Computed values

We ran DFT-HSE06 on Rb6PdGe4Cl24 (C2/m) and found that its calculated band gap in the presence of spin-orbit coupling is 2.85 eV. When the zinc antimonide ZnSb2 (P4_12_12) (temperature: 600, carriers: electrons, doping: 19) is calculated with r2SCAN's bands with HSE06's correction to the gap (with spin-orbit coupling), the calculated band gap in the presence of spin-orbit coupling is 1.27 eV.